| formula | space group | case | method | result |
|---|---|---|---|---|
| Ti2TaMo2 | R-3m | - | DFT-r2SCAN | current spin polarisation (positive for majority spin) 1 %; lowest plasma frequency ω$_{p}$ along any direction 3.88 eV; max. eigenvalue of the ω$_{p}$ tensor 4.12 eV; resistivity–MFP product 10.4 10⁻¹⁶ Ω m²; ρλ figure of merit along the optimum axis 10.0 10⁻¹⁶ Ω m²; ρλ figure of merit along the least favorable axis 10.6 10⁻¹⁶ Ω m² |
| CaBe$_{2}$Te$_{3}$ | #9 | (010) face | DFT-r2SCAN | specific surface energy 0.39 J/m² |
| BaLu$_{2}$Te$_{4}$ | #62 | - | HSE06, on the structure from r2SCAN, of the electrons alone, at long wavelengths | n (HSE06) 2.683; HSE06 birefringence 0.074 |
| ZrNiCuZn | #216 | - | DFT-r2SCAN | formation enthalpy -0.29 eV/atom |